Relaxed structures from a DFT study of a Ga vacancy near the interface of SiO2 on the polar faces of GaN

They can include metastable forms and reference structures, such as a clean host or a free molecule. Learned potentials proposed many of the starting structures, and made any amorphous part.

A periodic cell (Ga78H6N75O73Si33, charge +3), relaxed in r2SCAN:
265
Lattice="11.4786 0 0 -0.4415 11.4701 0 0.483 -0.349 25.1699" pbc="T T T"
N 2.243 8.825 0.412
N 8.401 7.176 0.495
N 4.525 11.086 0.605
N 9.313 4.157 0.702
N 6.185 4.848 0.74
N 3.153 5.704 0.702
N 0.054 6.457 0.695
N 5.351 7.971 0.679
N 1.824 0.439 0.816
N 0.937 3.44 0.841
N 10.646 9.537 0.816
N 7.65 10.311 0.841
N 10.244 1.163 0.91
N 7.125 1.892 0.9
N 4.035 2.694 0.959
Ga 7.945 5.406 1.239
Ga 1.815 7.039 1.226
Ga 10.188 7.706 1.217
Ga 4.005 9.313 1.181
Ga 3.643 0.855 1.326
Ga 11.055 4.715 1.334
Ga 4.925 6.164 1.344
Ga 7.133 8.508 1.3
Ga 0.968 10.068 1.275
Ga 6.691 0.079 1.365
Ga 8.904 2.404 1.415
Ga 2.688 3.969 1.416
Ga 0.498 1.672 1.478
Ga 5.804 3.152 1.503
Ga 9.384 10.861 1.467
N 1.814 7.012 3.233
N 10.169 7.739 3.232
N 4 9.285 3.205
N 3.582 0.861 3.328
N 11.062 4.687 3.315
N 7.973 5.456 3.262
N 4.893 6.213 3.299
N 7.104 8.499 3.286
N 0.938 10.042 3.263
N 6.665 0.088 3.354
N 0.495 1.64 3.417
N 8.862 2.4 3.386
N 5.775 3.151 3.434
N 2.677 3.94 3.365
N 9.326 10.808 3.414
Ga 1.819 0.342 3.949
Ga 9.293 4.194 3.935
Ga 6.217 4.956 3.945
Ga 3.12 5.733 3.92
Ga 0.042 6.484 3.865
Ga 8.429 7.22 3.895
Ga 5.309 8.007 3.868
Ga 2.255 8.78 3.897
Ga 10.661 9.505 3.895
Ga 7.547 10.284 3.937
Ga 4.445 11.047 3.919
Ga 10.197 1.136 3.991
Ga 7.103 1.875 3.989
Ga 3.99 2.645 3.984
Ga 0.912 3.435 3.978
N 1.779 0.342 5.937
N 0.894 3.412 5.932
N 9.277 4.173 5.919
N 6.187 4.953 5.919
N 3.118 5.713 5.888
N 0.036 6.476 5.869
N 8.418 7.226 5.912
N 5.293 7.996 5.864
N 2.241 8.783 5.886
N 10.648 9.513 5.873
N 4.426 11.062 5.911
N 10.172 1.109 5.965
N 7.075 1.892 5.958
N 3.974 2.654 5.965
N 7.526 10.29 5.968
Ga 7.044 8.479 6.441
Ga 6.612 0.122 6.501
Ga 3.534 0.86 6.544
Ga 2.642 3.951 6.544
Ga 11.053 4.689 6.501
Ga 7.944 5.427 6.5
Ga 4.862 6.219 6.544
Ga 1.812 6.991 6.492
Ga 10.21 7.755 6.478
Ga 4 9.28 6.528
Ga 0.906 10.029 6.546
Ga 9.345 10.773 6.497
Ga 0.462 1.631 6.555
Ga 8.845 2.384 6.554
Ga 5.746 3.174 6.553
N 1.827 6.998 8.447
N 6.627 0.115 8.546
N 3.507 0.867 8.539
N 0.41 1.612 8.535
N 8.822 2.364 8.523
N 5.736 3.177 8.544
N 2.593 3.959 8.517
N 11.027 4.673 8.459
N 7.915 5.449 8.519
N 4.862 6.208 8.525
N 10.182 7.763 8.497
N 7.041 8.479 8.495
N 4.022 9.302 8.502
N 0.86 10.021 8.546
N 9.32 10.706 8.532
Ga 7.512 10.277 8.738
Ga 8.416 7.231 8.803
Ga 0.054 6.46 9.001
Ga 1.716 0.339 9.134
Ga 10.121 1.042 9.134
Ga 3.927 2.699 9.066
Ga 9.267 4.173 9.068
Ga 2.244 8.776 9.083
Ga 4.415 11.085 9.128
Ga 7.06 1.907 9.178
Ga 0.84 3.399 9.166
Ga 6.154 4.958 9.207
Ga 3.102 5.713 9.188
Ga 5.281 7.971 9.22
Ga 10.637 9.47 9.313
N 0.164 6.421 10.863
N 3.84 2.731 11.015
N 9.238 4.171 10.993
N 2.314 8.814 11.026
N 10.017 0.871 11.054
N 5.26 7.984 11.121
N 1.658 0.369 11.158
N 7.023 2.003 11.154
N 0.74 3.358 11.178
N 3.134 5.685 11.194
N 4.319 11.183 11.16
N 6.118 4.965 11.253
N 8.291 7.611 11.289
N 10.779 9.406 11.436
Ga 3.386 0.973 11.453
Ga 4.09 9.322 11.526
Ga 8.88 2.317 11.634
Ga 10.97 4.766 11.596
Ga 1.882 7.026 11.588
Ga 5.554 3.188 11.706
Ga 0.242 1.562 11.754
Ga 2.521 3.946 11.853
Ga 1.134 10.048 11.904
Ga 7.849 4.966 11.964
Ga 4.864 6.336 11.971
Ga 6.171 0.599 12.126
N 7.612 7.983 12.079
Ga 10.972 7.619 12.189
Ga 9.712 10.746 12.343
O 6.601 10.75 12.86
H 1.048 7.58 13.02
O 10.61 5.969 13.099
O 5.265 2.02 13.263
O 9.664 2.737 13.253
O 11.138 0.614 13.399
H 2.482 3.762 13.367
O 8.193 5.367 13.632
O 1.839 10.067 13.571
O 8.792 9.85 13.664
O 4.963 6.37 13.784
Si 7.514 10.72 14.206
Si 10.011 1.518 14.269
Si 9.603 5.673 14.365
O 8.625 0.717 14.483
O 3.212 8.07 14.687
Si 5.18 2.48 14.887
Si 2.598 9.563 14.911
O 6.268 3.686 14.969
O 3.882 10.556 15.034
Si 4.043 6.716 15.073
O 2.923 5.531 15.194
O 9.601 7.062 15.191
O 3.69 2.983 15.272
O 10.216 4.538 15.287
O 6.497 10.402 15.429
O 10.661 1.98 15.64
O 5.64 1.209 15.745
O 1.118 3.658 15.789
Si 2.669 4.105 15.915
Si 5.095 11.067 15.98
O 7.515 5.928 16.053
Si 11.041 3.466 16.176
O 1.649 9.582 16.204
Si 6.941 4.402 16.275
O 4.852 6.878 16.5
Si 8.615 7.084 16.487
O 8.265 8.645 16.747
O 8.071 3.402 16.836
O 10.615 9.913 16.849
O 5.748 4.571 17.348
O 2.914 4.265 17.466
Si 0.628 9.592 17.461
O 4.731 10.74 17.506
Si 9.161 9.743 17.569
O 10.514 3.544 17.708
O 8.28 11.094 17.76
Si 5.38 6.08 17.859
O 9.256 6.55 17.87
Si 8.958 3.336 18.214
O 0.639 8.147 18.217
O 1.091 10.769 18.483
O 6.731 6.611 18.628
Si 2.934 4.954 18.918
O 4.198 5.981 18.943
O 8.741 1.935 18.96
Si 5.125 -0.187 19.056
Si 8.206 0.417 19.114
Si 8.239 6.122 19.083
O 9.547 9.269 19.066
O 4.165 1.123 19.19
O 8.421 4.512 19.196
O 1.603 5.828 19.2
O 6.621 0.354 19.311
Si 1.087 7.326 19.561
O 3.154 3.69 19.87
Si 1.386 -0.078 19.987
O 4.209 10.02 19.985
O 1.795 1.483 20.092
Si 3.3 2.114 20.173
O 2.32 8.146 20.196
Si 9.642 10.171 20.423
O 8.368 11.156 20.432
O 8.663 6.816 20.459
O 10.907 11.163 20.466
O 11.319 7.134 20.609
Si 3 9.426 20.921
O 1.911 10.618 21.019
Si 9.893 7.428 21.32
O 9.719 9.024 21.544
O 4.046 2.168 21.598
O 5.31 -0.012 22.335
O 3.261 8.924 22.457
Si 4.821 1.443 22.79
O 9.701 6.753 22.819
O 5.712 8.921 23.416
O 4.871 4.411 23.506
O 11.027 4.535 23.55
O 2.276 5.002 23.539
O 1.104 7.613 23.463
O 6.03 2.188 23.589
O 9.69 2.193 23.63
O 8.325 4.42 23.633
O 6.947 6.528 23.628
O 1.054 1.17 23.718
Si 2.26 8.681 23.728
O 7.738 -0.276 23.817
O 4.241 6.862 23.78
O 8.298 8.599 23.793
O 1.598 10.175 23.834
Ga 5.555 10.657 23.777
O 3.637 1.036 23.904
Ga 6.565 3.965 23.941
Ga 0.715 5.869 23.887
Si 8.508 7.01 23.898
O 9.865 10.623 23.851
Si 9.739 3.736 24.038
Ga 10.793 0.87 24.089
Si 3.726 5.338 24.064
Si 5.7 7.509 24.066
Si 2.259 0.26 24.211
Si 8.393 10.129 24.229
H 7.573 1.512 25.041
H 1.43 3.037 24.986
H 11.065 9.315 24.968
H 4.592 2.371 25.112

A periodic cell (Ga78H6N75O73Si33, charge +1), relaxed in r2SCAN:
265
Lattice="11.4786 0 0 -0.4415 11.4701 0 0.483 -0.349 25.1699" pbc="T T T"
N 2.256 8.825 0.408
N 8.414 7.179 0.49
N 4.539 11.085 0.608
N 9.323 4.158 0.69
N 6.197 4.848 0.733
N 3.166 5.703 0.698
N 0.064 6.458 0.688
N 5.364 7.97 0.676
N 1.835 0.44 0.812
N 0.947 3.441 0.837
N 10.656 9.54 0.807
N 7.663 10.314 0.83
N 10.254 1.164 0.904
N 7.136 1.892 0.898
N 4.047 2.695 0.957
Ga 7.958 5.408 1.248
Ga 1.824 7.036 1.234
Ga 10.2 7.709 1.228
Ga 4.017 9.31 1.194
Ga 3.654 0.856 1.338
Ga 11.063 4.717 1.342
Ga 7.146 8.51 1.309
Ga 0.976 10.068 1.282
Ga 6.706 0.08 1.381
Ga 8.915 2.407 1.423
Ga 2.698 3.969 1.423
Ga 4.938 6.164 1.353
Ga 0.507 1.674 1.484
Ga 5.817 3.156 1.512
Ga 9.394 10.86 1.477
N 7.98 5.458 3.248
N 1.819 7.009 3.227
N 10.175 7.74 3.221
N 4.011 9.284 3.202
N 3.591 0.861 3.324
N 11.068 4.688 3.308
N 4.904 6.216 3.298
N 7.113 8.501 3.273
N 0.942 10.043 3.256
N 6.677 0.088 3.353
N 0.503 1.642 3.411
N 8.871 2.404 3.38
N 5.785 3.157 3.433
N 2.683 3.941 3.362
N 9.333 10.809 3.41
Ga 3.132 5.734 3.931
Ga 0.04 6.487 3.884
Ga 8.435 7.221 3.913
Ga 5.327 8.01 3.888
Ga 2.261 8.778 3.897
Ga 10.664 9.501 3.914
Ga 4.455 11.049 3.928
Ga 1.825 0.343 3.96
Ga 10.204 1.137 4.003
Ga 7.113 1.877 4.001
Ga 4 2.647 3.994
Ga 0.916 3.438 3.989
Ga 9.297 4.202 3.953
Ga 6.233 4.964 3.969
Ga 7.556 10.276 3.962
N 1.785 0.341 5.932
N 0.896 3.412 5.931
N 9.277 4.187 5.91
N 6.2 4.968 5.924
N 3.128 5.714 5.887
N 0.027 6.479 5.862
N 8.418 7.226 5.882
N 5.312 8.007 5.867
N 2.243 8.781 5.862
N 10.648 9.509 5.873
N 4.435 11.067 5.901
N 10.179 1.114 5.957
N 7.081 1.894 5.953
N 3.98 2.654 5.958
N 7.533 10.277 5.961
Ga 6.63 0.117 6.509
Ga 11.048 4.692 6.523
Ga 1.804 6.99 6.484
Ga 10.179 7.749 6.537
Ga 7.074 8.454 6.514
Ga 3.999 9.281 6.517
Ga 9.348 10.777 6.51
Ga 3.541 0.86 6.553
Ga 0.466 1.63 6.572
Ga 8.854 2.401 6.563
Ga 5.754 3.189 6.559
Ga 2.645 3.949 6.553
Ga 7.962 5.457 6.572
Ga 4.874 6.236 6.56
Ga 0.908 10.022 6.551
N 1.827 6.986 8.414
N 6.643 0.114 8.526
N 3.517 0.865 8.537
N 0.421 1.603 8.541
N 8.831 2.372 8.504
N 5.729 3.196 8.527
N 2.598 3.951 8.511
N 11.029 4.665 8.465
N 7.928 5.452 8.519
N 4.867 6.252 8.543
N 10.167 7.759 8.484
N 7.059 8.462 8.524
N 3.985 9.318 8.471
N 0.872 10.015 8.527
N 9.32 10.728 8.514
Ga 7.525 10.258 8.757
Ga 0.051 6.469 9.004
Ga 1.723 0.319 9.147
Ga 3.936 2.697 9.075
Ga 9.261 4.175 9.136
Ga 2.215 8.741 9.103
Ga 4.435 11.09 9.113
Ga 10.111 1.058 9.155
Ga 7.071 1.926 9.154
Ga 0.837 3.397 9.18
Ga 6.177 4.985 9.205
Ga 3.096 5.72 9.169
Ga 8.434 7.208 9.243
Ga 5.293 8.028 9.223
Ga 10.632 9.472 9.286
N 0.166 6.444 10.863
N 3.873 2.677 11.016
N 9.246 4.121 11.05
N 2.348 8.717 11.04
N 10.006 0.898 11.059
N 7.009 2.01 11.083
N 3.094 5.652 11.118
N 8.504 7.154 11.111
N 1.692 0.3 11.164
N 0.752 3.326 11.198
N 6.14 4.999 11.245
Ga 4.216 9.105 11.249
N 4.389 11.084 11.159
N 10.764 9.407 11.338
Ga 3.43 0.892 11.437
Ga 10.973 4.779 11.6
Ga 0.253 1.499 11.739
Ga 8.835 2.344 11.718
Ga 5.628 3.199 11.669
Ga 10.242 7.518 11.681
Ga 2.523 3.884 11.822
Ga 7.991 5.476 11.804
Ga 1.786 6.958 11.779
Ga 1.117 9.927 11.898
Ga 4.713 5.966 12.046
Ga 6.175 0.616 12.077
Ga 9.664 10.712 12.266
O 7.485 -0.058 12.986
N 5.807 8.812 13.014
O 10.648 5.987 13.068
O 5.263 2.054 13.245
H 1.679 7 13.303
O 11.16 0.545 13.374
H 2.592 3.87 13.35
N 6.657 8.206 13.35
O 9.38 2.463 13.452
O 8.221 5.28 13.597
O 8.752 9.791 13.592
O 1.741 9.951 13.603
O 4.862 6.312 13.79
Si 9.619 5.654 14.288
Si 7.668 10.777 14.335
Si 10.102 1.375 14.388
O 3.343 8.154 14.843
Si 5.184 2.506 14.852
Si 2.58 9.588 14.92
O 6.245 3.726 14.967
O 3.8 10.676 15.015
O 9.026 0.397 15.09
O 10.219 4.515 15.247
Si 4.056 6.744 15.15
O 9.624 7.022 15.179
O 3.694 3.008 15.266
O 6.428 10.397 15.335
O 2.95 5.588 15.358
O 10.935 1.998 15.59
O 5.662 1.25 15.733
O 1.155 3.805 15.856
Si 5.069 11.11 15.93
Si 2.717 4.12 15.975
Si 11.085 3.503 16.142
O 7.517 5.928 16.076
O 1.66 9.607 16.241
Si 6.964 4.396 16.258
O 4.948 6.876 16.529
Si 8.65 7.062 16.457
O 8.284 8.629 16.726
O 8.082 3.373 16.811
O 10.613 9.934 16.876
O 5.802 4.549 17.381
O 3.004 4.16 17.534
Si 0.627 9.61 17.472
O 4.739 10.78 17.474
Si 9.15 9.732 17.566
O 10.522 3.524 17.673
O 8.226 11.045 17.791
Si 5.439 6.057 17.882
O 9.283 6.553 17.861
Si 8.976 3.312 18.177
O 0.639 8.165 18.237
O 1.089 10.786 18.502
O 6.767 6.597 18.676
O 8.753 1.914 18.943
Si 2.971 4.94 18.936
Si 5.113 -0.158 19.025
O 4.237 5.964 18.952
Si 8.19 0.407 19.122
Si 8.286 6.103 19.073
O 9.538 9.259 19.069
O 4.149 1.152 19.168
O 8.457 4.491 19.171
O 1.639 5.837 19.166
O 6.603 0.378 19.33
Si 1.114 7.326 19.553
Si 1.378 -0.073 20.003
O 3.136 3.713 19.952
O 4.191 10.054 19.963
O 1.798 1.484 20.128
Si 3.301 2.124 20.187
O 2.353 8.143 20.187
Si 9.636 10.164 20.421
O 8.356 11.146 20.443
O 8.719 6.778 20.46
O 10.893 11.17 20.47
O 11.364 7.123 20.623
Si 3.006 9.435 20.916
O 1.894 10.604 21.03
Si 9.93 7.416 21.323
O 9.742 9.013 21.536
O 4.08 2.148 21.592
O 5.318 -0.03 22.353
O 3.276 8.925 22.449
Si 4.84 1.43 22.796
O 9.726 6.758 22.828
O 5.726 8.917 23.414
O 4.882 4.406 23.503
O 11.039 4.538 23.537
O 2.291 5.005 23.534
O 1.127 7.612 23.455
O 6.048 2.183 23.584
O 9.716 2.196 23.612
O 8.335 4.406 23.614
O 6.968 6.532 23.625
O 1.067 1.164 23.707
Si 2.279 8.682 23.73
O 7.75 -0.277 23.803
O 4.261 6.857 23.773
O 8.315 8.607 23.779
O 1.621 10.177 23.827
Ga 5.569 10.649 23.799
O 9.876 10.629 23.834
O 3.646 1.045 23.901
Ga 6.578 3.962 23.949
Ga 0.728 5.87 23.893
Si 8.527 7.021 23.902
Si 9.752 3.737 24.032
Ga 10.807 0.872 24.095
Si 3.741 5.335 24.067
Si 5.717 7.507 24.069
Si 2.272 0.261 24.214
Si 8.407 10.134 24.227
H 7.583 1.51 25.041
H 1.441 3.039 24.982
H 11.075 9.318 24.961
H 4.601 2.372 25.111

A periodic cell (Ga78H6N75O73Si33, net moment 1 μB), relaxed in r2SCAN:
265
Lattice="11.4786 0 0 -0.4415 11.4701 0 0.483 -0.349 25.1699" pbc="T T T"
N 2.257 8.849 0.412
N 8.417 7.206 0.484
N 4.541 11.106 0.6
N 9.326 4.184 0.689
N 6.202 4.876 0.736
N 3.175 5.729 0.7
N 0.069 6.478 0.694
N 5.369 7.997 0.671
N 1.832 0.455 0.825
N 0.955 3.462 0.836
N 10.658 9.557 0.809
N 7.665 10.34 0.821
N 10.256 1.189 0.902
N 7.138 1.918 0.892
N 4.055 2.718 0.963
Ga 1.83 7.057 1.245
Ga 10.2 7.728 1.238
Ga 4.025 9.334 1.205
Ga 3.659 0.876 1.341
Ga 11.069 4.735 1.347
Ga 7.963 5.438 1.257
Ga 7.15 8.537 1.313
Ga 0.978 10.084 1.297
Ga 6.707 0.104 1.379
Ga 8.915 2.431 1.427
Ga 2.706 3.992 1.425
Ga 4.946 6.195 1.364
Ga 0.51 1.696 1.489
Ga 5.824 3.182 1.521
Ga 9.396 10.882 1.475
N 1.831 7.024 3.231
N 10.179 7.751 3.225
N 4.028 9.297 3.209
N 6.684 0.106 3.338
N 3.606 0.874 3.322
N 11.076 4.701 3.307
N 7.987 5.489 3.251
N 4.919 6.24 3.306
N 7.122 8.52 3.268
N 0.957 10.053 3.26
N 0.514 1.655 3.408
N 8.875 2.425 3.377
N 5.795 3.179 3.436
N 2.694 3.958 3.359
N 9.344 10.825 3.4
Ga 3.148 5.747 3.939
Ga 0.049 6.501 3.888
Ga 8.435 7.25 3.941
Ga 5.35 8.03 3.922
Ga 2.279 8.792 3.91
Ga 10.674 9.514 3.913
Ga 4.472 11.063 3.946
Ga 1.84 0.356 3.961
Ga 10.212 1.154 4
Ga 7.116 1.887 4.007
Ga 4.01 2.66 3.999
Ga 0.928 3.45 3.99
Ga 9.299 4.227 3.953
Ga 6.245 4.984 3.983
Ga 7.56 10.295 3.966
N 1.807 0.345 5.922
N 10.188 1.132 5.941
N 7.082 1.896 5.946
N 0.911 3.413 5.924
N 9.274 4.22 5.903
N 6.221 4.982 5.933
N 3.154 5.717 5.886
N 0.044 6.48 5.859
N 8.418 7.265 5.915
N 5.353 8.021 5.902
N 2.269 8.786 5.871
N 10.668 9.507 5.857
N 7.543 10.297 5.927
N 4.461 11.066 5.91
N 3.991 2.659 5.953
Ga 8.852 2.424 6.533
Ga 11.057 4.686 6.509
Ga 1.827 6.988 6.48
Ga 10.198 7.754 6.537
Ga 4.028 9.285 6.546
Ga 0.921 10.029 6.547
Ga 9.347 10.775 6.492
Ga 6.663 0.11 6.566
Ga 3.567 0.858 6.56
Ga 0.481 1.623 6.563
Ga 5.765 3.199 6.562
Ga 2.66 3.952 6.561
Ga 7.968 5.494 6.601
Ga 4.897 6.246 6.585
Ga 7.102 8.532 6.609
N 11.036 4.633 8.441
N 1.851 6.962 8.401
N 9.386 10.72 8.414
N 6.661 0.128 8.534
N 3.547 0.847 8.525
N 0.445 1.575 8.533
N 8.823 2.413 8.461
N 5.728 3.222 8.514
N 2.603 3.937 8.51
N 10.202 7.73 8.492
N 4.023 9.287 8.501
N 0.904 10.01 8.515
N 7.939 5.505 8.565
N 4.887 6.251 8.555
N 7.099 8.569 8.629
Ga 10.107 1.057 9.036
Ga 0.09 6.419 8.969
Ga 7.058 1.954 9.134
Ga 3.948 2.681 9.084
Ga 9.266 4.191 9.123
Ga 2.245 8.724 9.075
Ga 7.64 10.392 9.13
Ga 4.456 11.057 9.142
Ga 1.778 0.309 9.168
Ga 0.844 3.361 9.173
Ga 3.119 5.698 9.197
Ga 8.446 7.275 9.249
Ga 5.319 8.029 9.234
Ga 10.655 9.468 9.237
Ga 6.179 4.979 9.26
N 0.244 6.244 10.821
N 9.65 0.775 10.89
N 3.864 2.683 10.994
N 2.2 8.677 10.972
N 8.149 11.028 10.985
N 6.97 2.024 11.072
N 9.22 4.179 11.053
N 3.13 5.607 11.143
N 1.779 0.255 11.171
N 0.695 3.169 11.163
N 8.566 7.355 11.194
N 4.984 7.981 11.205
N 4.475 11.079 11.156
N 6.151 4.978 11.27
N 10.688 9.247 11.37
Ga 3.574 0.926 11.579
Ga 11 4.629 11.606
Ga 10.438 7.32 11.65
Ga 6.758 0.235 11.674
Ga 8.759 2.39 11.681
Ga 1.829 6.892 11.748
Ga 0.229 1.314 11.756
Ga 5.602 3.151 11.782
Ga 2.528 3.841 11.819
Ga 7.942 5.543 11.815
Ga 3.78 9.384 11.765
Ga 8.765 9.402 11.937
Ga 0.974 9.92 11.853
Ga 4.81 6.187 11.999
O 10.684 5.909 13.062
O 4.995 2.231 13.301
H 2.407 3.807 13.346
H 1.634 7.045 13.266
O 2.286 9.836 13.307
O 6.835 0.026 13.42
O 11.373 0.668 13.404
O 9.269 2.274 13.409
O 7.887 9.297 13.519
O 8.215 5.336 13.587
O 4.894 6.356 13.812
Si 10.089 1.185 14.284
Si 9.628 5.617 14.283
Si 7.366 10.609 14.342
O 9.151 -0.048 14.764
Si 5.098 2.544 14.89
Si 2.685 9.567 14.903
O 6.18 3.759 15.02
O 3.36 8.119 14.981
O 3.795 10.706 15.112
O 10.173 4.413 15.179
Si 4.074 6.678 15.162
O 9.666 6.961 15.207
O 2.908 5.551 15.327
O 3.625 2.983 15.414
O 10.652 1.869 15.636
O 6.393 10.364 15.636
O 5.622 1.306 15.793
O 1.074 3.654 15.801
Si 2.61 4.103 15.985
O 1.503 9.658 16.001
Si 5.04 11.178 16.033
Si 10.993 3.373 16.094
O 7.518 5.898 16.109
Si 6.931 4.375 16.304
Si 8.651 7.036 16.46
O 4.931 6.785 16.566
O 8.297 8.609 16.694
O 8.054 3.348 16.834
O 10.588 9.972 16.877
Si 0.629 9.653 17.374
O 5.808 4.509 17.474
Si 9.12 9.735 17.536
O 10.503 3.511 17.649
O 2.83 4.232 17.554
O 4.621 10.853 17.559
O 8.225 11.068 17.779
Si 5.422 6.019 17.933
O 9.275 6.557 17.88
Si 8.969 3.309 18.183
O 0.693 8.222 18.171
O 1.162 10.816 18.395
O 6.751 6.585 18.716
O 8.764 1.921 18.969
Si 2.91 4.974 18.961
O 4.21 5.953 18.995
O 9.476 9.229 19.04
Si 5.101 -0.106 19.096
Si 8.191 0.42 19.117
Si 8.277 6.101 19.088
O 8.466 4.491 19.184
O 1.6 5.892 19.205
O 6.609 0.406 19.343
O 4.162 1.212 19.271
Si 1.106 7.398 19.527
Si 1.386 -0.063 19.907
O 3.083 3.748 19.979
O 4.21 10.093 20.03
O 1.76 1.503 20.078
Si 3.248 2.166 20.231
O 2.351 8.19 20.177
O 10.894 11.141 20.321
Si 9.621 10.158 20.368
O 8.357 11.152 20.434
O 8.714 6.777 20.476
O 11.345 7.217 20.585
Si 2.994 9.473 20.926
O 1.87 10.635 20.983
Si 9.918 7.452 21.316
O 9.722 9.048 21.523
O 3.966 2.192 21.672
O 5.317 0.026 22.346
O 3.256 8.97 22.46
Si 4.81 1.467 22.817
O 9.735 6.796 22.826
O 5.723 8.949 23.402
O 4.894 4.459 23.492
O 11.037 4.569 23.534
O 2.297 5.032 23.539
O 1.125 7.632 23.457
O 6.024 2.224 23.593
O 9.725 2.225 23.606
O 8.336 4.429 23.609
O 6.971 6.566 23.62
O 1.074 1.19 23.714
Si 2.27 8.706 23.744
O 7.749 -0.247 23.794
O 4.257 6.897 23.774
O 8.315 8.639 23.77
O 1.594 10.195 23.834
Ga 5.566 10.683 23.788
O 9.877 10.66 23.828
O 3.655 1.033 23.941
Ga 0.731 5.891 23.904
Si 8.532 7.054 23.9
Si 9.753 3.764 24.033
Ga 6.578 3.998 23.957
Ga 10.811 0.901 24.1
Si 3.746 5.372 24.07
Si 5.719 7.541 24.066
Si 2.265 0.273 24.233
Si 8.408 10.165 24.221
H 7.584 1.539 25.036
H 1.448 3.059 24.982
H 11.082 9.331 24.963
H 4.621 2.395 25.118
